DFT results

MnCuAl2 in I4/mmm by DFT-r2SCAN -> net spin moment 0.00 μB/atom